Computed values

We ran r2SCAN on the Σ5 (210)[001] symmetric tilt grain boundary in fluorite CoSi2 (remark: a lower structure may exist) and found that its smallest distance between two Co atoms is 2.56 angstrom, its shortest Co–Si interatomic distance is 2.20 angstrom and its smallest distance between two Si atoms is 2.38 angstrom.